r2SCAN meta-GGA predicts that the N-decorated Σ13 [001](510) symmetrical tilt boundary in fcc copper (1.02 solutes per nm² of boundary) (remark: this method missed its lab check) has a most negative segregation energy among the sites, from the most stable site in bulk Cu (negative = attractive) of -1.08 eV.